First-principles data

We ran PET-MAD-S 1.6 (machine-learned potential) on the (111) surface of RhIn2 (Fm-3m) (10.9 Å film) and found that its E_surf is 0.84 J/m2.
When the Pd3Au3Ga2(10-10) surface (P-62m) (d_slab = 12.2 Å) is calculated with PBEsol, the E_surf is 1.35 J/m2.
We ran PBEsol on the (100) surface of BaCuAs (I41md) (11.0 Å film) and found that its E_surf is 0.90 J/m2.
We ran HSE06 on the MgHg2SSe2(010) surface (Cmc21) (d_slab = 3.6 Å) and found that its E_surf is 0.21 J/m2.
When the (110) surface of V3Rh7 (C2/m) (14.5 Å film) is calculated with r2SCAN, the E_surf is 2.74 J/m2.
We ran SevenNet-l3i5 (machine-learned potential) on the SnTiO3(010) surface (P21/m) (d_slab = 5.6 Å) and found that its E_surf is 0.48 J/m2.
We ran r2SCAN on the TiTaSb(100) surface (I4/mmm) (d_slab = 8.0 Å) and found that its E_surf is 1.74 J/m2.
We ran HSE06 on the IrNiSn4(101) surface (P4/mmm) (d_slab = 10.9 Å) (remark: doubtful: it includes the strain energy of another functional's geometry) and found that its E_surf is 0.76 J/m2.
We ran HISS on the Ra2LuMoO6(110) surface (Fm-3m) (d_slab = 5.9 Å) (remark: doubtful: it includes the strain energy of another functional's geometry) and found that its E_surf is 1.18 J/m2.
We ran SevenNet-0 (machine-learned potential) on the SrMg2PtGa(100) surface (I4mm) (d_slab = 6.6 Å) and found that its E_surf is 0.67 J/m2.
When the (11-20) surface of CaLaAsSe (R3m) (10.7 Å film) is calculated with r2SCAN+SOC (remark: doubtful: it includes the strain energy of another functional's geometry), the E_surf is 1.05 J/m2.
We ran EAM (force field) on the NiCu2(10-11) surface (P-3m1) (d_slab = 10.2 Å) and found that its E_surf is 2.28 J/m2.
We ran r2SCAN on the Hf2TaC2N(11-20) surface (P3m1) (d_slab = 6.4 Å) and found that its E_surf is 3.36 J/m2.
When the La2PTe(11-20) surface (R3m) (d_slab = 4.2 Å) is calculated with HSE06 (remark: doubtful: it includes the strain energy of another functional's geometry), the E_surf is 0.85 J/m2.
We ran PET-MAD-S 1.6 (machine-learned potential) on the WZnAl2(100) surface (I-4m2) (d_slab = 7.4 Å) and found that its E_surf is 2.36 J/m2.
When the (100) surface of CeTeCl (P4/nmm) (4.4 Å film) is calculated with PBEsol+D3(BJ) (remark: doubtful: it includes the strain energy of another functional's geometry), the E_surf is 0.65 J/m2.
We ran LDA on the MnNiSn(110) surface (F-43m) (d_slab = 10.2 Å) (remark: doubtful: it includes the strain energy of another functional's geometry) and found that its E_surf is 1.55 J/m2.
When the (101) surface of CoCuSn4 (P4/mmm) (3.6 Å film) is calculated with PET-OMat-S (machine-learned potential), the E_surf is 0.56 J/m2.
We ran SevenNet-l3i5 (machine-learned potential) on the (010) surface of Ba6PN2 (C2/m) (8.2 Å film) and found that its E_surf is 0.14 J/m2.
We ran r2SCAN+SOC on the Nb3W2Mo4(10-10) surface (P-3m1) (d_slab = 7.8 Å) (remark: doubtful: it includes the strain energy of another functional's geometry) and found that its E_surf is 3.28 J/m2.
When the PbSn2Se2Te(11-20) surface (P3m1) (d_slab = 6.5 Å) is calculated with MS-B86bl (remark: doubtful: it includes the strain energy of another functional's geometry), the E_surf is 0.29 J/m2.
We ran PBEsol+D3(BJ) on the MgCu2Zn4(0001) surface (R-3m) (d_slab = 12.4 Å) (remark: doubtful: it includes the strain energy of another functional's geometry) and found that its E_surf is 1.95 J/m2.
When the Ca3Pd2Au(110) surface (P4/mmm) (d_slab = 4.9 Å) is calculated with PET-MAD-S 1.6 (machine-learned potential), the E_surf is 0.71 J/m2.
When the Zr2TiGeO8(010) surface (Imm2) (d_slab = 9.9 Å) is calculated with r2SCAN, the E_surf is 0.90 J/m2.
We ran EAM (force field) on the (010) surface of TiAl5 (C2/m) (8.5 Å film) and found that its E_surf is 0.93 J/m2.
We ran r2SCAN on the ScAlGe(100) surface (C2/m) (d_slab = 4.1 Å) and found that its E_surf is 1.10 J/m2.
We ran PBEsol on the TlPO3(001) surface (P21/c) (d_slab = 18.1 Å) and found that its E_surf is 0.14 J/m2.
We ran HSE06 on the Ti2Al5(100) surface (C2/m) (d_slab = 11.3 Å) (remark: doubtful: it includes the strain energy of another functional's geometry) and found that its E_surf is 1.98 J/m2.
When the LaNi4In6(001) surface (I-42m) (d_slab = 9.5 Å) is calculated with r2SCAN, the E_surf is 1.30 J/m2.
When the Ti3AsSe3(10-10) surface (P63/m) (d_slab = 8.5 Å) is calculated with PET-OMat-S (machine-learned potential), the E_surf is 0.92 J/m2.
When the LaPtGe2(001) surface (Cmcm) (d_slab = 6.6 Å) is calculated with PET-OMAD-S (machine-learned potential), the E_surf is 0.94 J/m2.
We ran HSE12 on the Mg2Ge(10-10) surface (P-62m) (d_slab = 6.2 Å) (remark: doubtful: it includes the strain energy of another functional's geometry) and found that its E_surf is 0.98 J/m2.